Simulation summary

At the BEEF-vdW on rev-vdW-DF2 geometries level, an ordered monolayer of the sulfonic acid C12H26O3S (R-SO3H → RSO3* + ½ H2, R = dodecyl) on clean copper (100) surface (coverage 3.94 molecules nm⁻², 1 per surface cell) (remark: this kind of calculation missed its lab check; such changes were mostly too negative) shows a work function shift ΔΦ on coating of -1.77 eV.